Calculated properties

Bi₂Sb₂STe₅, neutral tellurium vacancy (VTe) (site 3 of 5) in a sheet, 20-atom cell, chemical potentials of the pure elements / MACE-MPA-0 (machine-learned potential) / energy of formation 1.0 eV
MoRu₃Al₂(110) [#123], film thickness 6.3 Å / LDA / E_vac − EF 4.9 eV
LaCoNi [#187], neutral nitrogen at an interstitial site (Nᵢ), 24-atom cell, chemical potentials of the pure elements / r²SCAN (remark: doubtful) / energy of formation -1.6 eV
Ba₂Sb₂AsP₃ [#1] / GGA-PBEsol / electronic DOS in a window of about ±0.4 eV centered on the Fermi energy 0.159 states/eV per atom / mixing energy relative to BaSbAs₂ and BaSbP₂ in the C2/m structure 6.452 meV per atom
Te₃Se₈IO₃ [#1], distant dopant pair / LDA (remark: doubtful: it includes the strain energy of another functional's geometry) / pairwise interaction energy ΔE_int (positive = repulsive) -0.680 eV
Sc₅PtNi₄ [#123], neutral scandium vacancy (VSc) (site 3 of 3), 40-atom cell, chemical potentials of the pure elements / r²SCAN / energy of formation 2.9 eV
Ta₃Al₂C [#213], germanium substituting for tantalum (GeTa), 1-in-12 replacement / r²SCAN / cell parameter a 7.054 angstrom / mean dopant–neighbour distance over the 2 closest atoms 2.241 angstrom / ΔV/V (per-atom volumes) -0.221 %
AgCuAsO4 [I-4] / mBEEF / maximum atom-resolved spin moment 0.669 Bohr magnetons
CdAs₂(100) [#92], film thickness 8.4 Å / HSE / surface formation energy 0.6 J/m^2
TiNb₂Ga₄ [#139], tungsten substituting for titanium (WTi), 1-in-4 replacement / optB88-vdW (remark: doubtful: it includes the strain energy of another functional's geometry) / ΔE_sub 2.6 eV
Hf5Ti3Zn2 [Amm2] / GGA-PBEsol / calculated energy band gap 0.0 eV
chalcopyrite AgGaSe₂, iron substituting for gallium (FeGa), 25% Fe substitution / GGA-PBEsol (remark: doubtful: the moment doesn't fit the electron count, so bands are partly filled on this k-mesh) / cell spin magnetic moment 4.624 Bohr magnetons / maximum atom-resolved spin moment 3.302 Bohr magnetons
YSc₄(110) [#139], film thickness 7.0 Å / GGA-PBEsol / electronic DOS in a window of about ±0.2 eV centered on the Fermi energy 2.637 states/eV per atom
Co₂Pt, thin (110)-oriented layer, parent-cubic {100} orientation, thickness of about 7 Å, with replacement of the outermost cobalt by rhodium / r²SCAN / electronic DOS in a window of about ±0.2 eV centered on the Fermi energy 0.942 states/eV per atom / spin polarization near the Fermi level -40.80 % / maximum atom-resolved spin moment 2.145 Bohr magnetons
Bi₄Sb₂S₂Te₇ [#1], germanium substituting for bismuth (GeBi) (site 3 of 4), 1-in-8 replacement / vdW-DF-cx (remark: doubtful: it includes the strain energy of another functional's geometry) / ΔE_sub 0.6 eV
6H-SiC [#186], magnesium substituting for silicon (MgSi) (site 3 of 3), 1-in-24 replacement / GGA-PBEsol (remark: doubtful) / ΔE_sub 4.3 eV
Ga₇P₆As [#160], germanium substituting for gallium (GeGa) (site 6 of 7), 1-in-21 replacement / HSE (remark: doubtful) / cell spin magnetic moment 0.500 Bohr magnetons / maximum atom-resolved spin moment 0.060 Bohr magnetons
HfZr₃Mo₂Ge₄ [#38] / optB86b-vdW (remark: doubtful: it includes the strain energy of another functional's geometry) / mixing energy relative to Hf₂MoGe₂ and Zr₂MoGe₂ in the P4/mbm structure -0.141 meV per atom
La₂Cu₂GeSn [#187] / PET-MAD-S 1.6 (machine-learned potential) / elastic stiffness coefficient c44 37.87 GPa / νH 0.274 / longitudinal sound velocity vl (polycrystalline) 4.055 km s⁻¹ / polycrystalline shear wave velocity 2.264 km s⁻¹ / Debye characteristic temperature from elastic data 261.6 K
Ti₂ZnN [#194] / BEEF-vdW / electronic DOS in a window of about ±0.4 eV centered on the Fermi energy 0.566 states/eV per atom
TiPtAu [P4/nmm], (101) surface, 9.3 Å film / PET-OMat-S (machine-learned potential) / surface formation energy 1.9 J/m^2
La₆SbBi₅ [#12], arsenic substituting for bismuth (AsBi) (site 1 of 3), 1-in-15 replacement / HSEsol / electronic DOS in a window of about ±0.4 eV centered on the Fermi energy 0.118 states/eV per atom
Ti₂As(001) [#139], film thickness 21.1 Å / LDA / electronic DOS in a window of about ±0.2 eV centered on the Fermi energy 0.939 states/eV per atom
Ta₃WMo₂(101) [#123], film thickness 6.1 Å / r²SCAN / mean nearest-neighbour (NN) spacing 2.647 angstrom / vertical distance between the film's topmost and bottommost nuclei 4.761 angstrom / minimum interatomic distance 2.625 angstrom
La₃RhAl₃Sn₂(101̄0) [#189], film thickness 12.9 Å / optPBE-vdW / calculated energy band gap 0.0 eV
Fe6GeGa [P-6m2] / optB88-vdW / electronic DOS in a window of about ±0.4 eV centered on the Fermi energy 0.827 states/eV per atom / spin polarization near the Fermi level -8.24 % / maximum atom-resolved spin moment 2.095 Bohr magnetons
Ca₄Hf₄O₁₁ [#6], yttrium substituting for hafnium (YHf) (6-fold site), 1-in-8 replacement / HSE / cell parameter a 5.585 angstrom / b 8.092 angstrom / cell parameter along the c axis 5.753 angstrom / mean dopant–neighbour distance over the 6 closest atoms 2.232 angstrom / ΔV/V (per-atom volumes) 1.890 %
BaZn₂AlSn [#107], gallium substituting for aluminum (GaAl), 1-in-5 replacement / HSE / electronic DOS in a window of about ±0.4 eV centered on the Fermi energy 0.284 states/eV per atom
HfPd₂In, thin (110)-oriented layer, thickness of about 10 Å, with substitution of the outermost In by Al / r²SCAN / E_vac − EF 4.3 eV
stannite-type Cu₂CoSnS₄, lead substituting for copper (PbCu), 1-in-8 replacement / r²SCAN / ΔE_sub 1.7 eV
V₄Pd₃ [#191] / r²SCAN / electronic DOS in a window of about ±0.4 eV centered on the Fermi energy 1.098 states/eV per atom
ZrTeS₄ [#10] / rVV10 / atomic volume 24 A^3/atom